1. bare Cu(100), surface Cu atom (bonded to 8 Cu, and to 2 C of the adsorbate; 0.2 Å above the adsorbate-free surface's top heavy atom) beside intact adsorbed hexafluoroacetylacetone (enol), coverage 0.99 per nm²: r2SCAN+rVV10 d_min(Cu–Cu) 2.48 Å, maximum bond distance r_max(Cu–Cu) 2.69 Å, shortest surface–adsorbate Cu–C distance 2.24 Å, distance from Cu to its farthest bonded C neighbour in the adsorbate 2.28 Å
2. N on O's site near the interface of amorphous Al2O3 on amorphous InGaZnO4, 0.4 Å into the amorphous Al2O3 from interface 2, at a site bonded to 2 Al + 2 In: HISS (remark: one site in one model; a metastable level in HSE06; includes a wider rearrangement of the stack; not converged with the cell's size; an unsure charge correction; the same calculation in HSE06 missed its lab check) E(+4/+3) − EV, with EV of amorphous InGaZnO4 2.78 eV